crystal; system; theory; volumetric mass density [g/cm³]; lattice parameter (unique axis) [Å]
solid Y(C15H26NSi)(C4H14NSi2)2 (C15H26NSi has SMILES Cc1c(C)c(C)[c-]([Si](C)(C)N2CCCC2)c1C, C4H14NSi2 has SMILES C[SiH](C)[N-][SiH](C)C); molecular crystal in the P21/c structure, primitive cell of 4 formula units; rev-vdW-DF2; 1.248; 19.038